Calculated properties

TaNbW2Se8 in P-6m2 was studied in PBE+D3(BJ) (remark: without LO-TO splitting), where its maximum zone-center phonon frequency (no LO-TO splitting) equals 314 cm-1.
Within Vashishta (force field), zinc blende InP in F-43m (-1.5% uniaxial strain along [110]) is found to have an energy relative to the unstrained structure of 1.507 meV atom⁻¹ and an applied uniaxial stress (σ > 0 for tension) of -1.273 GPa.
Within EAM (force field), AuAgCu2 in P4/mmm (remark: without LO-TO splitting) is found to have a maximum zone-center phonon frequency (no LO-TO splitting) of 209 cm-1.
Within PET-MAD-S 1.6 (machine-learned potential), SiGe in C2/c is found to have a formation enthalpy of 0.00 eV atom⁻¹.
Within r2SCAN meta-GGA, Pb2ZrTiO6 in P4/mmm (remark: doubtful) is found to have an electron band mass of 0.82 mₑ.
Tl2BC2 in I4/mmm was studied in DFT (PBEsol), where its V/N equals 14.9 Å³/atom.
K2NaVO3 in P42/mnm was studied in r2SCAN meta-GGA, where its maximum spin magnetic moment on a single atom equals 0.000 μ_B.
Within DFT (PBE), a sheet of GeSSe (-1.2% uniaxial strain in its plane, at right angles to a shortest lattice vector) is found to have an energy relative to the unstrained structure of 0.962 meV atom⁻¹ and an in-plane uniaxial stress (+ tensile, − compressive) of -0.500 N/m.